First-principles data

Q: What does r²SCAN give for the ordered Ba₀.₂₅Sr₀.₇₅TiO₃ (201) surface (space group P4/mmm)?
A: The E_surf is 1.30 J/m^2.

Q: What does r2SCANh give for Mg7Hg8AlO16 (space group C2/m)?
A: The formation enthalpy is -1.69 eV atom⁻¹.